First-principles data

[r2SCAN] FeCo₅ (Cmmm): elongation of the equilibrium shape = 1.08, flatness of the equilibrium shape = 1, share of the equilibrium shape on its main form of face = 36 %, mean surface energy of the equilibrium shape = 2.607 J/m², formation energy of a 5 nm particle = 0.210 eV per atom, sphericity of the equilibrium shape = 0.96
[r2SCAN] (1 1 2) Zr₆O₂N surface (Pnnm): surface energy = 1.84 J/m2
[r2SCAN] Sc₃Fe₈Al (P3m1): shear modulus = 63 GPa, Young's modulus = 160 GPa
[r2SCAN] (0001) Bi₁₅Sc₁₆HfS₄₈ surface (R3): surface energy = 0.46 J/m2
[r2SCAN] (1 3 1) FeCoB surface (Fmmm) (remark: on (131), O next to Co and Fe, H to B, Co and Fe): barrier to splitting adsorbed H2O in r2SCAN = 0.81 eV, barrier to splitting gaseous H2O in r2SCAN = 0.17 eV, energy of H2O's fragments side by side in r2SCAN = -0.91 eV, transition-state energy for splitting H2O in r2SCAN = 0.173 eV
[BEEF-vdW] Sc₃Ni₂In₄ (P6̄): net moment = 0.00 μB/atom
[r2SCAN] (1 1 1) Cu₅Si₂ surface (C2/m): work function = 4.69 eV
[TDDFT on the F centre (PBE0, in an embedded cluster)] MgS (F4̄3m): mean energy of the F centre's absorption band by TDDFT = 2.97 eV, photon energy of the lowest part of the F centre's band by TDDFT = 2.97 eV, splitting of the F centre's band by TDDFT = 0.00 eV